First-principles data

PBE0 predicts that C on O's site next to interstitial F in monoclinic HfO2 in P21/c (remark: the host may rearrange around C_O–F_i(-1); C_O–F_i can rearrange into a lower defect; F_i can rearrange into a lower defect) has a pair binding energy (positive means attraction) for C_O (q = 0) + F_i (q = -1) → (C_O–F_i) (q = -1) of 1.49 eV.